{"formula": "GeSi11", "sg": "Pmm2, orthorhombic", "case": "ε = +3% along [010], all other strain components zero", "xc": "MACE-MPA-0 (machine-learned potential)", "remark": "without LO-TO splitting", "top zone-centre optical mode [1/cm]": 407}